1. freestanding Hf₀.₅Zr₀.₅O₂ membrane with (001) faces and 12 cation layers, derived from the polar oIII polymorph (Pca2_1), [001] polar axis, Hf and Zr on alternating atomic planes, adsorption of 2 H₂O per face plus transfer of 1 H⁺ from the positive to the negative face in each 26 Å² cell: r2SCAN+rVV10 (remark: not checked against measurements) surface stress component parallel to the 5.04 Å lattice vector (positive = tensile) 0.45 N/m, transverse surface stress (90° to the 5.04 Å cell axis, tensile > 0) -1.00 N/m, magnitude of the surface shear stress along the 5.04 Å cell edge 0.99 N/m
2. gas-phase reaction Y(tBu)Cl2 → YCl2 + tBu: a collision-limit estimate on ωB97M-V//PBE0-D3(BJ) (remark: not checked against measurements) common logarithm of an upper bound on the high-pressure-limit rate constant in s⁻¹ at 200 °C -8.2, common logarithm of an upper bound on the high-pressure-limit rate constant in s⁻¹ at 300 °C -3.4, common logarithm of an upper bound on the high-pressure-limit rate constant in s⁻¹ at 400 °C 0.0